Calculated properties

With PBE, we obtain for hexagonal La<sub>2</sub>O<sub>3</sub> (+3% biaxial strain in the (0001) plane) a strain energy of 18.46 meV per atom and a mean in-plane normal stress in the tension-positive convention of 5.781 GPa.
With PET-OMat-S (machine-learned potential), we obtain for orthorhombic Cd<sub>3</sub>PSb (Pmm2) (-1% biaxial strain in the (001) plane) a strain energy of 1.096 meV per atom and a mean in-plane normal stress in the tension-positive convention of -0.634 GPa.
Calculations on trigonal SnSi<sub>2</sub>Ge<sub>3</sub> (P3m1) (+1% biaxial strain in the (0001) plane) with GFN1-xTB (tight binding) yield a strain energy of 1.926 meV per atom and a mean in-plane normal stress in the tension-positive convention of 1.271 GPa.
Calculations on pyrochlore TaAgO<sub>3</sub> (Fd-3m) (+1.2% biaxial strain in the (110) plane) with r2SCAN yield a strain energy of 3.332 meV per atom and a mean in-plane normal stress in the tension-positive convention of 3.125 GPa.
Calculations on Ge3Si3N8 (P-6) (-0.75% biaxial strain in the (0001) plane) with PET-OMat-S+D3(BJ) (machine-learned potential) yield a strain energy of 1.810 meV per atom and a mean in-plane normal stress in the tension-positive convention of -3.414 GPa.
With PET-OMat-S (machine-learned potential), we obtain for cubic CaF<sub>2</sub> (Fm-3m) (+3% uniaxial strain along [001], other dimensions held) a strain energy of 5.918 meV per atom and a uniaxial stress (tension positive) of 4.420 GPa.
Calculations on orthorhombic PdZrSi<sub>2</sub> (Pmn2<sub>1</sub>) (+2% uniaxial strain along [001]) with PET-MAD-S 1.6 (machine-learned potential) yield a strain energy of 3.724 meV per atom and a uniaxial stress (tension positive) of 3.800 GPa.
Calculations on spinel In<sub>2</sub>CdO<sub>4</sub> (-2% biaxial strain in the (110) plane) with RPBE yield a strain energy of 7.082 meV per atom and a mean in-plane normal stress in the tension-positive convention of -3.784 GPa.
Calculations on quartz-type BPO<sub>4</sub> (P3<sub>1</sub>21) (+3% biaxial strain in the (0001) plane, other dimensions held) with MACE-MPA-0 (machine-learned potential) yield a strain energy of 9.450 meV per atom and a mean in-plane normal stress in the tension-positive convention of 4.592 GPa.
With PET-OMat-S (machine-learned potential), we obtain for rhombohedral ordered Ge<sub>0.9</sub>Si<sub>0.1</sub> (R3m) (+0.75% shear strain between [1-100] and [0001]) a strain energy of 0.214 meV per atom and a shear stress σ<sub>s</sub> of 0.334 GPa.
Calculations on trigonal Se (P3221) (-2% biaxial strain in the (0001) plane) with r2SCAN+D3(BJ) yield a strain energy of 2.659 meV per atom and a mean in-plane normal stress in the tension-positive convention of -0.479 GPa.
Calculations on PbCd5S2Se4 (Cm) (+0.75% uniaxial strain along [010]) with PBEsol yield a strain energy of 0.158 meV per atom and a uniaxial stress (tension positive) of 0.297 GPa.
With PBEsol, we obtain for TiCdCu2S4 (I-42m, #121) (biaxially strained by -2.25% in the (110) plane) a strain energy of 6.608 meV per atom and a mean in-plane normal stress in the tension-positive convention of -2.409 GPa.
Calculations on trigonal AlNbTiC (P-3m1) (-1.5% uniaxial strain along [0001]) with PET-OMat-S (machine-learned potential) yield a strain energy of 2.569 meV per atom and a uniaxial stress (tension positive) of -3.655 GPa.
Calculations on rhombohedral AlCu<sub>6</sub>Ir (R-3m) (-3% biaxial strain in the (0001) plane, other dimensions held) with MACE-MPA-0 (machine-learned potential) yield a strain energy of 27.63 meV per atom and a mean in-plane normal stress in the tension-positive convention of -12.70 GPa.
With PBEsol, we obtain for tetragonal ordered Ta<sub>0.5</sub>Nb<sub>0.5</sub>Ru<sub>3</sub> (P4/mmm) (-1.5% uniaxial strain along [100]) (remark: doubtful) a strain energy of 2.442 meV per atom.
Calculations on hexagonal PbTaSe<sub>2</sub> (P-6m2) (-2% uniaxial strain along [11-20]) with SevenNet-l3i5 (machine-learned potential) yield a strain energy of 1.212 meV per atom and a uniaxial stress (tension positive) of -1.790 GPa.
Calculations on W2SSe3 (P2/m) (-1% biaxial strain in the (001) plane) with PBE+D3(BJ) yield a strain energy of 3.150 meV per atom and a mean in-plane normal stress in the tension-positive convention of -2.576 GPa.
With SevenNet-0 (machine-learned potential), we obtain for rhombohedral ordered AlAs<sub>0.5</sub>Sb<sub>0.5</sub> (R3m) (+0.8% biaxial strain in the (10-10) plane) a strain energy of 0.933 meV per atom and a mean in-plane normal stress in the tension-positive convention of 0.702 GPa.
Calculations on a free-standing 2D crystal of ZrS<sub>2</sub> (-1.5% biaxial strain in its plane) with PBE yield a strain energy of 6.863 meV per atom and an avg. in-plane σ<sub>2D</sub> (tension > 0) of -1.845 N/m.
Calculations on kesterite-type SnZnCu<sub>2</sub>Se<sub>4</sub> (-2.25% uniaxial strain along [001], other dimensions held) with PET-OMAD-S (machine-learned potential) yield a strain energy of 2.957 meV per atom and a uniaxial stress (tension positive) of -1.890 GPa.
Calculations on InBi3Te3 (R3m) (+2% biaxial strain in the (0001) plane) with PBE+D3(BJ) yield a strain energy of 2.227 meV per atom and a mean in-plane normal stress in the tension-positive convention of 0.447 GPa.
With Tersoff (force field), we obtain for rhombohedral Ge<sub>9</sub>Si<sub>5</sub> (R3m) (+0.8% biaxial strain in the (0001) plane) a strain energy of 1.670 meV per atom and a mean in-plane normal stress in the tension-positive convention of 1.527 GPa.
Calculations on orthorhombic TiMnSrSe<sub>4</sub> (Imma) (+1.5% biaxial strain in the (001) plane) with PET-OMat-S (machine-learned potential) yield a strain energy of 2.395 meV per atom and a mean in-plane normal stress in the tension-positive convention of 0.917 GPa.
With GFN1-xTB (tight binding), we obtain for orthorhombic AlGa<sub>2</sub>As<sub>3</sub> (Imm2) (+1% biaxial strain in the (001) plane) a strain energy of 1.162 meV per atom and a mean in-plane normal stress in the tension-positive convention of 0.780 GPa.
With PBE, we obtain for tetragonal PtSr<sub>2</sub>TeO<sub>6</sub> (I4/m) (+1.5% biaxial strain in the (100) plane, other dimensions held) (remark: doubtful) a strain energy of 5.642 meV per atom.
Calculations on rhombohedral ordered SnSi<sub>1.5</sub>Ge<sub>1.5</sub>C (R3m) (+2.4% biaxial strain in the (0001) plane) with SevenNet-l3i5 (machine-learned potential) yield a strain energy of 2.764 meV per atom and a mean in-plane normal stress in the tension-positive convention of 0.998 GPa.
With PBEsol, we obtain for cubic ordered BaHf<sub>0.5</sub>Zr<sub>0.5</sub>O<sub>3</sub> (Fm-3m) (-2% biaxial strain in the (001) plane) a strain energy of 15.07 meV per atom and a mean in-plane normal stress in the tension-positive convention of -8.418 GPa.
With PBEsol, we obtain for monoclinic ordered Sc<sub>0.25</sub>In<sub>0.25</sub>Al<sub>0.5</sub>N (Pm) (+1.5% biaxial strain in the (100) plane) a strain energy of 4.767 meV per atom and a mean in-plane normal stress in the tension-positive convention of 4.060 GPa.
With PET-OMAD-S (machine-learned potential), we obtain for tetragonal SnPb<sub>3</sub>SeTe<sub>3</sub> (P4/mmm) (-0.5% uniaxial strain along [110]) a strain energy of 0.282 meV per atom and a uniaxial stress (tension positive) of -0.579 GPa.
Calculations on trigonal ordered CoPdSi<sub>0.5</sub>Ge<sub>0.5</sub> (P3m1) (-1.5% uniaxial strain along [0001]) with PET-OMat-S (machine-learned potential) (remark: doubtful: it relaxed to a cell whose proportions differ from the given one's by over 8%) yield a strain energy of 0.315 meV per atom and a uniaxial stress (tension positive) of -0.423 GPa.
With PBEsol, we obtain for trigonal TiSiC<sub>2</sub> (P3m1) (+1% biaxial strain in the (0001) plane) a strain energy of 2.557 meV per atom and a mean in-plane normal stress in the tension-positive convention of 3.654 GPa.